{"formula": "B20 NiSi", "case": "under uniaxial strain of -2.4% in the [001] direction", "xc": "r²SCAN", "density of electronic states g(E) within roughly 0.2 eV on either side of the Fermi level [states/eV per atom]": 0.281, "E_strained − E_unstrained [meV per atom]": 1.503, "uniaxial normal stress (compression negative) [GPa]": -1.678}
{"formula": "ScInAl2N4", "sg": "C2/m", "case": "(100) in-plane biaxial strain of +1.6%, no out-of-plane cell relaxation", "xc": "GW (G0W0@r2SCAN)", "computed lowest direct bandgap [eV]": 3.509}
{"formula": "Heusler HfPd2Sn", "sg": "Fm-3m", "case": "+0.8% (001) biaxial strain", "xc": "PBEsol", "wavenumber of the lowest-lying optical phonon at the Brillouin zone centre (negative if imaginary) [cm^-1]": 90.84}
{"formula": "Co2InGe2", "sg": "P-3m1", "xc": "LDA", "computed band gap [eV]": 0.0}
{"formula": "NbVMo2", "sg": "P4/mmm", "xc": "PET-OMAD-S (machine-learned potential)", "Voigt–Reuss–Hill shear modulus [GPa]": 56.91, "aggregate Young's modulus Y (VRH) [GPa]": 156.4, "elastic constant C11 [GPa]": 278.2, "elastic constant C12 [GPa]": 196.6, "elastic constant C13 [GPa]": 146.6, "elastic constant C33 [GPa]": 329.7}
{"formula": "BiNbO4", "sg": "P2/c", "xc": "PBEsol", "ε_s": 51, "measured": "BiNbO4 (Pnna): static permittivity 41.5 (ceramic, microwave, with 0.4 wt% B2O3 sintering aid, sintered 960 C)"}
{"formula": "RbInO2", "sg": "R3m", "xc": "PBEsol", "average electron effective mass [m0]": 0.28}
{"formula": "NaSbOCl4", "sg": "C2/m", "xc": "SevenNet-0+D3(BJ) (machine-learned potential)", "remark": "without LO-TO splitting", "highest Γ-point phonon frequency [cm^-1]": 761}
{"formula": "Cu3Si2", "sg": "R-3m", "xc": "PET-OMAD-S (machine-learned potential)", "incompressibility [GPa]": 130}
{"formula": "CdAl2SeTe3", "sg": "P1", "xc": "MACE-MPA-0 (machine-learned potential)", "remark": "without LO-TO splitting", "highest Γ-point phonon frequency [cm^-1]": 324}
{"formula": "Zn4SeSPo2", "sg": "I-4", "xc": "r²SCAN", "volume per atom [Å^3/atom]": 26}
{"formula": "Ba2Zr2AsP", "sg": "Imma", "xc": "PET-OMAD-S (machine-learned potential)", "formation energy [eV per atom]": -0.9}